DFT results

When tetragonal Ti2Co3Ni4Al5 (P4mm, #99) is calculated with vdW-DF (remark: doubtful: it includes the strain energy of another functional's geometry), the formation energy per atom is -0.51 eV atom⁻¹. When rhombohedral SrGeF6(11-20) (R-3m, #166) (3.6 Å slab) is calculated with DFT (LDA), the ionisation energy is 9.33 eV. We ran mBEEF on tin incorporated on the antimony sublattice (Sn(Sb)) (site 4 of 5) in orthorhombic Ga3Al3PSb5 (Pmm2, #25) (1 out of 10) (remark: doubtful) and found that its net spin magnetization integrated over the cell is 0.120 μ_B and its max. atomic spin moment ms is 0.027 μ_B. We ran PET-OMat-S (machine-learned potential) on a neutral selenium antisite on the silver site (Se(Ag)) (site 2 of 2) in monoclinic Rb2Ag2ZrSe2Te2 (C2, #5) (36-site supercell, all Δμ = 0 relative to the elemental phases) and found that its energy of formation is 1.14 eV. When cubic Ni8N (Fm-3m, #225) is calculated with DFT-PBEsol, the N(E) within ~0.2 eV of EF is 1.371 states/eV per atom, the spin polarisation near the Fermi level is -41.99 %, the Voigt–Reuss–Hill shear modulus is 77.57 GPa, the aggregate Young's modulus Y (VRH) is 209.2 GPa, the elastic stiffness constant C11 is 310.7 GPa and the elastic stiffness constant C12 is 190.4 GPa. We ran DFT-r2SCAN on monoclinic YHOS(010) (P21/m, #11) (9.7 Å slab) and found that its E_surf is 0.81 J m-2. We ran DFT-HSE06 on gallium incorporated on the iron sublattice (Ga(Fe)) (next to 8 Fe) in D03-ordered Fe3Al (4.17% Ga doping) and found that its N(E) within ~0.4 eV of EF is 0.420 states/eV per atom, its spin polarisation near the Fermi level is -49.54 %, its net spin magnetization integrated over the cell is 63.22 μ_B and its max. atomic spin moment ms is 3.066 μ_B. When the (110) surface of Rb2TeO2F4 (C2/m) (15.6 Å film) is calculated with DFT-HSE06, the E_vac − E_CBM is 1.69 eV.